DFT results

| compound | case | method | remark | result |
|---|---|---|---|---|
| OH-terminated amorphous SiO2 (4.1 OH nm⁻²) | reaction O-SiH2Me* + H2O → O-SiHMe(OH)* + H2 (co-reactant's ligand exchange; following O-H* + SiH3Me → O-SiH2Me* + H2; the grafted Si is bonded to one O of the surface), 1.45 nm² cell | r2SCAN+rVV10 | one patch of a glass that a learned potential made | ΔE_ZPE for the forward barrier from the adsorbed state -0.09 eV; zero-point vibrational energy (ZPVE) correction to the transition state energy with respect to the isolated reactants 0.03 eV; change in zero-point energy upon adsorption, before any reaction 0.11 eV; ZPE(separated products) − ZPE(separated reactants) -0.10 eV |
| clean MgO(100) | ligand transfer O* + BF3 → O-BF2* + F*, which hands F to a top Mg atom (originally bonded to 5 O), 1.41 nm² cell | r2SCAN+rVV10 | the saddle may be that of another motion | zero-point vibrational energy correction to the barrier from the adsorbed state -0.03 eV; ΔZPE‡ (separated reactants → TS) 0.02 eV |
| (NH2 + H)/AlN(10-10) at a coverage of one NH2 on each surface Al and one H on each surface N | reaction NH2* + H2O2 → OOH* + NH3 (surface group's replacement), 0.93 nm² cell | r2SCAN+rVV10 | other bonds change too | ΔE_ZPE for the forward barrier from the adsorbed state 0.04 eV; zero-point vibrational energy (ZPVE) correction to the transition state energy with respect to the isolated reactants 0.11 eV; ZPE(separated products) − ZPE(separated reactants) -0.01 eV |
| clean buckled-dimer Ge(100)-p(2×2) | reaction H2S → SH* + H* (dissociative adsorption), 1.28 nm² cell | r2SCAN+rVV10 | - | zero-point correction to Ea from the adsorbed state -0.10 eV; difference in zero-point energy between the transition state and the separated reactants -0.02 eV; ZPE(adsorbed state before reaction) − ZPE(separated reactants) 0.07 eV; difference in zero-point energy between the product and the separated reactants (product minus reactants) 0.04 eV |
| pristine AlAs(110) | reaction Si2H6(g) → SiH3* + SiH3* (dissociative adsorption; SiH3 goes to the Al atom and SiH3 to the As atom) at two bonded surface atoms (bare Al and bare As), 1.36 nm² cell | r2SCAN+rVV10 | - | ΔE_ZPE for the forward barrier from the adsorbed state -0.04 eV; zero-point vibrational energy (ZPVE) correction to the transition state energy with respect to the isolated reactants -0.01 eV; change in zero-point energy upon adsorption, before any reaction 0.04 eV; ZPE(product) − ZPE(separated reactants) 0.02 eV |
| amorphous Si3N4 with 4.3 NH2 and 4.3 NH per nm² | etch step (*N)3SiF + HCl(g) → (*N)2SiClF + *NH (HCl breaking the Si-N back bond), at the Si that starts bonded to F at 1.60, N at 1.73, N at 1.76 and N at 1.78 Å, whose 1.73 Å bond breaks, 1.16 nm² cell | r2SCAN+rVV10 | a proton is already shared or passed in the adsorbed state; one patch of a glass that a learned potential made; one site of one small amorphous model; the surface is metastable, as it has a lower form | ZPE(TS) − ZPE(adsorbed reactant) -0.04 eV; ΔE_ZPE of adsorption into the pre-reaction state 0.18 eV |
| amorphous Al2O3 at zero adsorbate coverage | ligand transfer O* + MoF6 → O-MoF5* + F*, which hands F to a top Al atom (originally bonded to 3 O), 1.11 nm² cell | r2SCAN+rVV10 | a ligand has nearly transferred in the adsorbed state; one patch of a glass that a learned potential made | zero-point vibrational energy correction to the barrier from the adsorbed state -0.03 eV; ZPE correction to E_ads before reaction 0.07 eV |
| fluorinated tetragonal (rutile) GeO2(110) with surface densities of 5.6 nm⁻² terminal F and 5.6 nm⁻² bridging F | etch step *GeF + *O + HF(g) + HF(g) → *GeF-F + *O-H + HF(g) (HF splitting its H-F bond over GeF and O, with a second HF as the proton's relay), 1.07 nm² cell | r2SCAN+rVV10 | other bonds change too; sensitive to the slab's thickness | ZPE(TS) − ZPE(adsorbed reactant) -0.08 eV; zero-point correction to the barrier measured from the separated reactants 0.06 eV; ZPE(separated products) − ZPE(separated reactants) 0.12 eV |
| clean Ni(100) | etch step HF(g) → F (on 2 Ni) + H (on 2 Ni) (HF breaking its H-F bond), 0.96 nm² cell | r2SCAN+rVV10 | - | zero-point vibrational energy correction to the barrier from the adsorbed state -0.14 eV; ΔZPE‡ (separated reactants → TS) -0.13 eV; ZPE correction to E_ads before reaction 0.01 eV; reaction ZPE change, ΔZPE_rxn (product minus separated reactants) -0.04 eV |
| bare monoclinic HfO2(-111) | reaction WF5* → WF4* + F* (further dissociation; following WF6 → WF5* + F*; the grafted W is bonded to two O of the surface), 1.31 nm² cell | r2SCAN+rVV10 | the saddle may be that of another motion | zero-point correction to the activation barrier -0.01 eV |
| (110)-oriented silicon in which every top surface atom carries one H atom | etch step Cl2(g) → Cl (held as an anion, near the surface but with no covalent bond to it) + Cl (on the site's neighbour Si), with the surface's Si-Si parted, and Si-H formed (the first reaction of Cl2 near the Si-Si chain bond of (*Si)(*SiH)2SiH), 1.25 nm² cell | r2SCAN+rVV10 | - | ZPE(TS) − ZPE(adsorbed reactant) -0.05 eV; zero-point correction to the barrier measured from the separated reactants -0.04 eV; ΔE_ZPE of adsorption into the pre-reaction state 0.01 eV |
| otherwise adsorbate-free GaN(10-10) surface | reaction GaCl2* → GaCl* + Cl* (decomposition of an adsorbed fragment; the group's Cl moves to a surface N atom that is two bonds from its site, and its Ga atom bonds to a surface Ga atom that is three or more bonds from its site) at two bonded surface atoms (Ga-H and N-GaCl2), 1.32 nm² cell | r2SCAN+rVV10 | the surface rearranged as it relaxed | zero-point correction to the activation barrier -0.05 eV; zero-point energy correction to the reaction energy 0.00 eV |
| clean GaP(110) | reaction Te(C2H5)2(g) → TeC2H5* + C2H5* (dissociative adsorption; TeC2H5 goes to the Ga atom and C2H5 to the P atom) at two bonded surface atoms (bare Ga and bare P), 1.25 nm² cell | r2SCAN+rVV10 | - | ΔE_ZPE for the forward barrier from the adsorbed state -0.07 eV; zero-point vibrational energy (ZPVE) correction to the transition state energy with respect to the isolated reactants -0.05 eV; change in zero-point energy upon adsorption, before any reaction 0.02 eV; ZPE(product) − ZPE(separated reactants) 0.02 eV |
| Si0.5Ge0.5(100)-2×1 with one H saturating the dangling bond of each dimer atom | etch step (*Si)SiH3 + *Ge-H → *Si-*Ge + SiH4(g) (SiH4 leaving, with a neighbour's H; once the site has reacted with 2 H2), at the Si that starts bonded to H at 1.48, H at 1.49, H at 1.49 and Si at 2.35 Å, whose 2.35 Å bond breaks, 1.22 nm² cell | r2SCAN+rVV10 | one random arrangement of the alloy | zero-point correction to the activation barrier -0.10 eV |
| clean Co(0001) | reaction TiCl2* → TiCl* + Cl* (further dissociation; following TiCl4 → TiCl3* + Cl* and then TiCl3* → TiCl2* + Cl*; the grafted Ti is bonded to four Co of the surface), 0.84 nm² cell | r2SCAN+rVV10 | - | zero-point correction to the activation barrier -0.02 eV; zero-point energy correction to the reaction energy -0.01 eV |
| W(110) with a 0.5 ML p(2×1) O overlayer in threefold hollow sites | reaction H2 → H* + H* (dissociative adsorption), 1.13 nm² cell | r2SCAN+rVV10 | - | zero-point correction to Ea from the adsorbed state 0.03 eV; difference in zero-point energy between the transition state and the separated reactants 0.06 eV; ZPE(adsorbed state before reaction) − ZPE(separated reactants) 0.03 eV; difference in zero-point energy between the product and the separated reactants (product minus reactants) 0.07 eV |